DFT results

[DFT-r2SCAN] Ag1 Al1 (space group Amm2, orthorhombic): electronic DOS in a window of about ±0.2 eV centered on the Fermi energy = 0.226 states/eV per atom
[DFT-r2SCAN] K2GeH6 (space group P-3m1): calculated density = 2.270 g cm⁻³, ⟨d_NN⟩ = 1.918 Å, lattice constant a = 5.429 Å, c = 4.495 Å, average nearest-neighbor distance at the 6-coordinate Ge site = 1.685 Å
[DFT-PBEsol] Hg2 Mg2 S3 Se1 (space group Pmm2, orthorhombic) (remark: without LO-TO splitting): highest optical phonon frequency at Γ = 351 cm-1
[DFT (LDA)] Se2 V3 (space group I4/mmm, tetragonal), fixed V3S2 cell: calculated bandgap energy = 0.00 eV
[DFT-PBEsol] Mo1 Nb1 Si6 W1 (space group Fmm2, orthorhombic): electronic DOS in a window of about ±0.2 eV centered on the Fermi energy = 0.290 states/eV per atom, G_Hill = 165.7 GPa, Hill-averaged Young's modulus = 393.8 GPa, Hill-averaged Poisson ratio = 0.188, longitudinal wave velocity of the polycrystalline aggregate = 7.686 km/s, polycrystalline transverse sound velocity = 4.765 km/s
[DFT-PBEsol] Cd1 Mg4 S4 Se1 (space group I-4m2, tetragonal), under biaxial strain of -4.5% in the (110) plane, other dimensions fixed: E_strained − E_unstrained = 38.58 meV per atom, avg. in-plane stress (+ = tension) = -6.362 GPa
[DFT-PBEsol] Be2 Cd1 Se4 Zn1 (space group I-4, tetragonal): volume = 20.5 Å³ per atom
[DFT-PBEsol] Al1 Ga1 Ge2 Ta8 (space group P422, tetragonal): electronic DOS in a window of about ±0.4 eV centered on the Fermi energy = 0.595 states/eV per atom, G_Hill = 120.3 GPa, Hill-averaged Young's modulus = 302.4 GPa, highest Gamma-point phonon wavenumber of the calculated cell = 423.1 cm-1, mixing energy relative to Ta4AlGe and Ta4GaGe in the I422 structure = -0.265 meV per atom, Hill-averaged Poisson ratio = 0.257